DFT results

1. Na3TaSe4 [I-42m, No. 121]: DFT-HSE06 electron effective mass 0.97 electron masses
2. gallium(II) bromide [C2/m, No. 12], under an applied pressure of 6 GPa: DFT-HSE06 electron effective mass 0.32 electron masses
3. GeH3BCl5PSi [P2_1/m, No. 11], under an applied pressure of 1 GPa: r2SCAN+rVV10 electron effective mass 1.78 electron masses
4. C9H6CrO3 [P21/m], at 3 GPa: r2SCAN+rVV10 electron effective mass 2.03 electron masses
5. H3CdSBr3 [P1], on the lattice of H3CdSI3: HLE16 electron effective mass 0.65 electron masses
6. PbCdSe2 [P3m1, No. 156], under an applied pressure of 8 GPa: DFT (LDA) (remark: doubtful) electron effective mass 0.73 electron masses
7. KSrSb [P4/nmm, No. 129]: LAK (remark: doubtful) electron effective mass 0.26 electron masses
8. SrAg2SiTe3Se [P1, No. 1]: DFT-HSE06 electron effective mass 0.36 electron masses